At the HSEsol level, a (10-11)-oriented slab of magnesium tin phosphide (MgSnP) (thickness: approx. 8 Å, indexing: ordered cell) shows a density of states within about 0.2 eV of the Fermi level of 0.354 states/eV per atom.